First-principles data

Task: estimate the rev-vdW-DF2 result for the reaction CoCp(CO)2* → Co(cyclo[CCHCHCHCH])(CO)2* + H* on Si-terminated CoSi2(111) precovered with 2.7 N(CH3)2 per nm² (1.49 nm² surface supercell).
Answer: C–H distance in the transition state, breaking bond 1.38 angstrom, TS imaginary mode frequency with a frozen slab (absolute value) 483 1/cm, total net Bader charge of the adsorbed species in the TS geometry -0.76 e and ZPVE correction to the forward barrier height -0.16 eV

Task: estimate the rev-vdW-DF2 result for the reaction Rh(hfac)(CO)2* → Rh(CF3C(O)CC(CF3)O)(CO)2* + H* on Rh(111) precovered with 7.6 O per nm² (1.57 nm² cell, hfac: hexafluoroacetylacetonate) (remark: the layer has a lower arrangement that the search missed; the barrier may be too high, as the path starts above the reactants' lowest state; the surface itself rearranges; the layer rearranges into a higher form than its reference, and a lower one may exist; the search may have missed a lower arrangement of the layer).
Answer: C–H distance in the transition state, breaking bond 1.73 angstrom, TS imaginary mode frequency with a frozen slab (absolute value) 583 1/cm, total net Bader charge of the adsorbed species in the TS geometry -0.38 e and ZPVE correction to the forward barrier height -0.19 eV

Q: What does rev-vdW-DF2 give for the dissociation of adsorbed CH3N into adsorbed CH2N and H on Ni/Si-terminated NiSi(010) (b < a < c setting) (remark: the barrier may be too low, as DFT didn't follow the whole path)?
A: The C–H distance in the transition state, breaking bond is 1.73 angstrom, the TS imaginary mode frequency with a frozen slab (absolute value) is 492 1/cm, the total net Bader charge of the adsorbed species in the TS geometry is -1.36 e and the ZPVE correction to the forward barrier height is -0.18 eV.